amorphous InGaZnO4, O atom (neighbours Ga at 1.93 Å (which has 4 O), Zn at 1.96 Å (3 O), In at 2.13 Å (5 O), In at 2.48 Å (5 O); 2.03 Å from the defect) at an O vacancy (charge +2; the missing O was bonded to 2 In and 1 Zn; nearest metals In at 1.9 Å, In at 2.3 Å, Zn at 2.4 Å, Ga at 3.4 Å and Ga at 3.5 Å), 1 eV broadening, energy scale calibrated to ZnO's measured peak by LAK with a full core hole on r2SCAN geometries (remark: such values missed their lab check; a learned potential made the glass; includes a lasting rearrangement of the glass) -> E_onset (O K-edge, σ = 0.25 Mb) 531.97 eV, center of mass of the O K-edge XAS spectrum between 528 and 548 eV 538.20 eV, oxygen K-edge absorption peak energy (1st of 2 peaks) 533.6 eV, O K-edge absorption peak energy (2nd of 2 peaks) 537.7 eV